Computed values

Compound; Space group; Functional; ΔEf [eV atom⁻¹]
LaIr2Al10; Cmcm; DFT (r2SCAN); -0.62